DFT results

## rhombohedral (H₃O)NO₃ (space group R3̄)
BSE on r2SCAN results
X-ray linear dichroism (XLD) at the nitrogen K edge: 21.73 Mb
E_CBM − E_peak for the first N K-edge XANES peak (BSE): 7.0 eV

## MgMoN2 (space group P63/mmc)
BSE on r2SCAN results
X-ray linear dichroism (XLD) at the nitrogen K edge: 3.56 Mb
E_CBM − E_peak for the first N K-edge XANES peak (BSE): 0.1 eV

## triclinic NF₃·3HF (space group P1)
BSE on r2SCAN results
X-ray linear dichroism (XLD) at the nitrogen K edge: 17.40 Mb
E_CBM − E_peak for the first N K-edge XANES peak (BSE): 9.2 eV

## NHF6 (space group R3m)
BSE on r2SCAN results
X-ray linear dichroism (XLD) at the nitrogen K edge: 13.31 Mb
E_CBM − E_peak for the first N K-edge XANES peak (BSE): 7.3 eV